First-principles data

[PBEsol] vanadium oxymonochloride, free-standing 2D crystal, biaxial in-plane strain ε = +2%: density of states N(E) averaged over approximately EF ± 0.2 eV = 0.765 states/eV per atom, degree of spin polarisation around EF = 99.63 %, maximum atom-resolved spin moment = 1.854 μB, strain energy = 7.729 meV per atom, mean in-plane 2D stress (positive = tensile) = 3.118 N/m
[GW (G0W0@PBE)] Al2CaHfO6 [R32]: computed band-gap energy = 5.69 eV